Calculated properties

| formula | symmetry | system | theory | remark | reciprocal of the direction-averaged inverse hole effective mass [m_e] |
|---|---|---|---|---|---|
| ordered Ga0.25Al0.75P0.25Sb0.25As0.5 | Pm, No. 6 | - | PBEsol+D3 | - | 0.248 |
| PbF4 | I4/mmm | sheet, 3 layers | LDA | doubtful | 5.620 |